First-principles data

Formula & Case & Method & Remark & Barrier height ΔE‡ referenced to the adsorbed reactant state [eV] & TS energy relative to isolated reactants [eV] & Reverse barrier from the adsorbed products [eV] \\
\hline
OH-terminated α-cristobalite SiO2(101) with 4.9 OH nm⁻² as single silanols & reaction O-SiI3* + H2O → O-SiI2(OH)* + HI (co-reactant's ligand exchange; following O-H* + SiI4 → O-SiI3* + HI; the grafted Si is bonded to one O of the surface), 1.63 nm² cell & HSE06-D3(BJ)//r2SCAN+rVV10 & r2SCAN+rVV10 missed its lab check on barriers & 0.91 & 0.16 & 1.02 \\